Calculated properties

With r2SCAN+D4, we obtain for selenium(I) chloride (P2/c, #13) a crystallographic density Dx of 3.19 g cm⁻³ and an energy relative to the most stable decomposition products of 55 meV/atom.

Calculations on Cl2 Mg1 Tl2 (P-3m1, #164) with r2SCAN+rVV10 yield a crystallographic density Dx of 6.24 g cm⁻³, an energy relative to the most stable decomposition products of 121 meV/atom, a cohesion energy of 3.05 eV atom⁻¹ and a density of states at the Fermi level of 0.35 per eV per atom.

Calculations on KAgCdAs4 (I-4m2) with r2SCAN meta-GGA yield a crystallographic density Dx of 4.78 g cm⁻³, an energy relative to the most stable decomposition products of 165 meV/atom, a cohesion energy of 2.44 eV atom⁻¹ and a density of states at the Fermi level of 0.29 per eV per atom.

With r2SCAN meta-GGA, we obtain for Al4 Hf5 (P6_3/mcm, #193) a crystallographic density Dx of 9.66 g cm⁻³, an energy relative to the most stable decomposition products of 83 meV/atom, a cohesion energy of 5.50 eV atom⁻¹ and a density of states at the Fermi level of 0.70 per eV per atom.

With r2SCAN meta-GGA, we obtain for Hg1 In1 Ni3 S2 (R-3m, #166) a crystallographic density Dx of 8.08 g cm⁻³, an energy relative to the most stable decomposition products of 8 meV/atom, a cohesion energy of 3.64 eV atom⁻¹ and a density of states at the Fermi level of 0.41 per eV per atom.

With r2SCAN meta-GGA, we obtain for Au1 Ga2 Li1 (Fm-3m, #225) a crystallographic density Dx of 9.06 g cm⁻³, an energy relative to the most stable decomposition products of 99 meV/atom, a cohesion energy of 2.96 eV atom⁻¹ and a density of states at the Fermi level of 0.23 per eV per atom.

Calculations on Ca1 Sb2 Zn1 (P4/nmm, #129) with r2SCAN+rVV10 yield a crystallographic density Dx of 5.73 g cm⁻³, a cohesion energy of 2.99 eV atom⁻¹ and a density of states at the Fermi level of 0.134 per eV per atom.

With optB86b-vdW, we obtain for Pb1 S2 Tl2 (R-3m, #166) a crystallographic density Dx of 7.86 g cm⁻³.

Calculations on gamma-trigermanium tetranitride with r2SCAN meta-GGA yield a crystallographic density Dx of 6.56 g cm⁻³, an energy relative to the most stable decomposition products of 108 meV/atom and a cohesion energy of 4.46 eV atom⁻¹. Measurements on it find a density of 6.57 g/cm³ (γ, spinel).

With r2SCAN meta-GGA, we obtain for Br4 La4 Os1 (C2/c, #15) a crystallographic density Dx of 5.80 g cm⁻³ and a cohesion energy of 4.74 eV atom⁻¹.

Calculations on caesium aluminium molybdate (P-3m1, #164) with r2SCAN meta-GGA yield a crystallographic density Dx of 3.66 g cm⁻³ and a cohesion energy of 5.64 eV atom⁻¹.

With r2SCAN+rVV10, we obtain for Br6 Cd1 Hg1 Rb2 (Fm-3m, #225) a crystallographic density Dx of 4.82 g cm⁻³, an energy relative to the most stable decomposition products of 59 meV/atom and a cohesion energy of 2.51 eV atom⁻¹.

Calculations on Be2 C6 N6 Os1 (P1, #1) with r2SCAN+rVV10 yield a crystallographic density Dx of 3.17 g cm⁻³ and a cohesion energy of 6.20 eV atom⁻¹.

Calculations on Br1 K3 O1 (P6_3/mmc, #194) with vdW-DF-cx yield a crystallographic density Dx of 2.42 g cm⁻³ and an energy relative to the most stable decomposition products of 45 meV/atom.

Calculations on TiIn3 (I4/mmm) with r2SCAN meta-GGA yield a crystallographic density Dx of 7.75 g cm⁻³, an energy relative to the most stable decomposition products of 90 meV/atom, a cohesion energy of 3.10 eV atom⁻¹ and a density of states at the Fermi level of 0.45 per eV per atom.

Calculations on tetragonal SiS2 (I-42d) with r2SCAN meta-GGA yield a crystallographic density Dx of 2.28 g cm⁻³, an energy relative to the most stable decomposition products of 22 meV/atom and a cohesion energy of 4.26 eV atom⁻¹. Measurements on SiS2 (Ibam) find a density of 2020 kg/m³ (298 K) and a cohesive energy of 4.21 eV per atom (heats of formation).

With r2SCAN meta-GGA, we obtain for ReO3-type scandium(III) fluoride a crystallographic density Dx of 2.57 g cm⁻³ and an energy relative to the most stable decomposition products of -4213 meV/atom. When it is measured, the density is 2.5 g/cm³.

With r2SCAN meta-GGA, we obtain for Au3 Si1 (Pnma, #62) a crystallographic density Dx of 14.65 g cm⁻³, an energy relative to the most stable decomposition products of 97 meV/atom, a cohesion energy of 3.66 eV atom⁻¹ and a density of states at the Fermi level of 0.29 per eV per atom.

With DFT (PBE), we obtain for La3 Sr1 Te2 (I4mm, #107) a crystallographic density Dx of 6.33 g cm⁻³, an energy relative to the most stable decomposition products of 111 meV/atom, a cohesion energy of 4.19 eV atom⁻¹ and a density of states at the Fermi level of 0.95 per eV per atom.

Calculations on Mo2 Pa1 Ta1 (Fm-3m, #225) with DFT (PBEsol) yield a crystallographic density Dx of 14.10 g cm⁻³ and a density of states at the Fermi level of 0.91 per eV per atom.

With r2SCAN meta-GGA, we obtain for Zr8P7 (P4332) (no spin) a crystallographic density Dx of 5.39 g cm⁻³, a cohesion energy of 6.06 eV atom⁻¹ and a density of states at the Fermi level of 0.494 per eV per atom.

Calculations on niobium(III) nitride (P-62m, #189) with DFT (PBEsol) yield a crystallographic density Dx of 7.89 g cm⁻³ and a density of states at the Fermi level of 0.15 per eV per atom. Measurements on NbN (cubic, Fm-3m) find a density of 8.47 g/cm³ (298 K).

Calculations on alpha-lithamide with r2SCAN+rVV10 yield a crystallographic density Dx of 1.24 g cm⁻³, an energy relative to the most stable decomposition products of -80 meV/atom and a cohesion energy of 3.36 eV atom⁻¹. In the lab, it shows a density of 1.178 g/cm³ (290.65 K).

Calculations on sulphotsumoite (Bi3Te2S) with r2SCAN+rVV10 yield a crystallographic density Dx of 7.83 g cm⁻³, an energy relative to the most stable decomposition products of 53 meV/atom, a cohesion energy of 2.85 eV atom⁻¹ and a density of states at the Fermi level of 0.03 per eV per atom. In experiments on Bi3Te2S (P-3m1), the density is 8.13 g/cm³ (sulphotsumoite, calculated from cell, X-ray).

Calculations on CsHgP (Cmcm) with r2SCAN+rVV10 yield a crystallographic density Dx of 5.61 g cm⁻³, an energy relative to the most stable decomposition products of 82 meV/atom and a cohesion energy of 2.07 eV atom⁻¹.

With r2SCAN meta-GGA, we obtain for Ba5 In5 Pb1 (P-6m2, #187) a crystallographic density Dx of 6.04 g cm⁻³, an energy relative to the most stable decomposition products of 32 meV/atom, a cohesion energy of 2.91 eV atom⁻¹ and a density of states at the Fermi level of 0.35 per eV per atom.

Calculations on In1 Li1 Mg1 Pd1 (F-43m, #216) with r2SCAN meta-GGA yield a crystallographic density Dx of 6.19 g cm⁻³, an energy relative to the most stable decomposition products of -26 meV/atom, a cohesion energy of 3.02 eV atom⁻¹ and a density of states at the Fermi level of 0.31 per eV per atom.

Calculations on LuRhH3 (Pm-3m) with r2SCAN meta-GGA yield a crystallographic density Dx of 10.00 g cm⁻³, a cohesion energy of 3.91 eV atom⁻¹ and a density of states at the Fermi level of 0.25 per eV per atom.

Calculations on B2 La3 N3 Ni2 (I4/mmm, #139) with r2SCAN meta-GGA yield a crystallographic density Dx of 7.06 g cm⁻³, an energy relative to the most stable decomposition products of 14 meV/atom, a cohesion energy of 5.93 eV atom⁻¹ and a density of states at the Fermi level of 0.35 per eV per atom. When it is measured, the density is 6.942 g/cm³ (tetragonal, calculated from X-ray cell).

Calculations on Ga2 In1 Pb1 Sr1 (I-4m2, #119) with r2SCAN meta-GGA yield a crystallographic density Dx of 6.89 g cm⁻³, an energy relative to the most stable decomposition products of 87 meV/atom, a cohesion energy of 2.88 eV atom⁻¹ and a density of states at the Fermi level of 0.27 per eV per atom.

With r2SCAN+rVV10, we obtain for titanium nitride fluoride (P4/nmm, #129) a crystallographic density Dx of 3.99 g cm⁻³, an energy relative to the most stable decomposition products of 171 meV/atom, a cohesion energy of 5.94 eV atom⁻¹ and a density of states at the Fermi level of 0.03 per eV per atom.

With r2SCAN meta-GGA, we obtain for marcasite-type iron diphosphide (Pnnm, #58) a crystallographic density Dx of 5.19 g cm⁻³, an energy relative to the most stable decomposition products of -37 meV/atom and a cohesion energy of 4.25 eV atom⁻¹. In the lab, FeP2 (Pnnm) shows a density of 5.07 g/cm³ (X-ray).